Calculations on a (001)-oriented surface of monoclinic GeSiN₂O (P2₁) (14.4 Å film) with DFT (PBE) (remark: doubtful: it includes the strain energy of another functional's geometry) yield a surface energy of 1.50 J/m2.
With LAK, we obtain for a two-dimensional structure of rhombohedral indium monosulfide (InS) (R3m) (1 layer) an electron affinity of 4.19 eV.
With RPBE, we obtain for Cd2MgZn3O6 (Cm) a formation energy of -1.45 eV/atom.
Calculations on monoclinic Al₅GaAs₅P (Pm) with DFT (PBE) yield an electron effective mass of 0.32 m_e.
Calculations on a two-dimensional structure of monoclinic GaAgBr₄ (C2/m) (2 layers) with PBE+D3(BJ) yield an electron affinity of 4.76 eV.
Calculations on β-silicon nitride with DFT (PBE) yield a calculated band gap of 4.25 eV. Experiment gives Si3N4 (amorphous) a band gap of 5.0 eV (stoichiometric).
Calculations on a neutral Li interstitial in rock-salt PbSe (Fm-3m) (32-atom cell, Se-rich) with DFT-LDA (remark: doubtful: it includes the strain energy of another functional's geometry) yield a formation energy of -1.27 eV.
Calculations on NiCu2Au (P2/m) with DFT-LDA yield a density of states within about 0.4 eV of the Fermi level of 0.600 states/eV per atom.